[PET-OMat-S (machine-learned potential)] Hg4SiGe3 [R3m]: heat of formation = 0.27 eV per atom
[DFT (LDA)] NaLi3Cl2I2 [#5] (remark: doubtful: it includes the strain energy of another functional's geometry): mixing energy relative to Li2ClI and Na2ClI in the I-42d structure = -0.155 meV atom⁻¹